W2Mo2Ge3Si5 (P4mm) was studied in DFT-LDA, where its formation energy equals -0.35 eV per atom. IrLi (P6̄m2) was studied in OFR2, where its resistivity times mean free path, ρλ (along c) equals 878.4 10⁻¹⁶ Ω m².